amorphous InGaZnO4, In atom (bonded to 6 O at 2.12 to 2.32 Å), defect-free, quenched sample 8 by LAK on r²SCAN geometries (remark: such values missed their lab check, which had only other elements; a learned potential made the glass) → C_Q (e²qQ/h) of ¹¹⁵In 96 MHz
amorphous 4:2:3 indium-gallium-zinc oxide, In atom (bonded to 6 O at 2.14 to 2.32 Å), defect-free, quenched sample 1 by r²SCAN with semicore states (remark: such values missed their lab check, which had only other elements; a learned potential made the glass) → C_Q (e²qQ/h) of ¹¹⁵In 204 MHz
amorphous In-Ga oxide (In:Ga = 1:1), In atom (bonded to 6 O; 3.42 Å from the defect) at an O vacancy holding one H (charge +1; as H on metal; the missing O was bonded to 3 In; nearest metals In at 2.0 Å, In at 2.1 Å, In at 2.5 Å, Ga at 3.2 Å and In at 3.5 Å) by LAK on r²SCAN geometries (remark: such values missed their lab check, which had only other elements; a learned potential made the glass) → C_Q (e²qQ/h) of ¹¹⁵In -429 MHz
amorphous In-Ga oxide (In:Ga = 3:1), In atom (bonded to 6 O at 2.05 to 2.31 Å), defect-free, quenched sample 1 by HSE06 on r²SCAN geometries (remark: such values missed their lab check, which had only other elements; a learned potential made the glass) → C_Q (e²qQ/h) of ¹¹⁵In -256 MHz
amorphous 5:1:3 indium-gallium-zinc oxide, In atom (bonded to 6 O; 3.92 Å from the defect) at interstitial H (charge -1; as H on metal; nearest metals Zn at 1.7 Å, In at 1.9 Å, In at 2.9 Å, Zn at 3.1 Å and In at 3.5 Å) by LAK on r²SCAN geometries (remark: such values missed their lab check, which had only other elements; a learned potential made the glass; usually not the lowest form at this charge; includes a lasting rearrangement of the glass) → C_Q (e²qQ/h) of ¹¹⁵In 133 MHz
amorphous 4:1:1 indium-gallium-zinc oxide, In atom (bonded to 6 O at 2.06 to 2.53 Å), defect-free, quenched sample 1 by LAK on r²SCAN geometries (remark: such values missed their lab check, which had only other elements; a learned potential made the glass) → C_Q (e²qQ/h) of ¹¹⁵In -136 MHz
amorphous 10:1:1 indium-gallium-zinc oxide, In atom (bonded to 5 O at 2.07 to 2.27 Å), defect-free, quenched sample 3 by r²SCAN with semicore states (remark: such values missed their lab check, which had only other elements; a learned potential made the glass; the sign means little, as η is near 1) → C_Q (e²qQ/h) of ¹¹⁵In 297 MHz